DFT results

r2SCAN predicts that LaCdIn2Al4 (P4/mmm) (+3% uniaxial strain along [110]) has a lattice constant a of 4.831 Å, a lattice constant c of 8.033 Å, a density of 5.222 g/cm³, a mean distance to the nearest neighbour of 2.833 Å, a shortest distance from La to its first shell of neighbours of 3.593 Å and a longest distance from La to its first shell of neighbours of 4.017 Å.